We ran PBEsol on the band of the Si-O stretch of OH bonded to Si (mixed with the bend of OH bonded to Si; motion of the slab's own bonds; 8 modes per cell) at the reacting site before the step O-H* + MoCl5 → O-MoCl4* + HCl on SiO$_2$(101) (α-cristobalite, 4.9 single silanols/nm²) (computational cell 1.6 nm² in area) (remark: not checked against measurements) and found that its per-cell infrared absorption intensity for light polarized normal to the surface is 510 km/mol.